Computed values

Task: estimate the LDA result for Fe_Al (site 2 of 2) in ordered CoGa₀.₂₅Al₀.₇₅ (Pmmm) (substitution level 1/12) (remark: doubtful: it includes the strain energy of another functional's geometry).
Answer: substitution energy 1.64 eV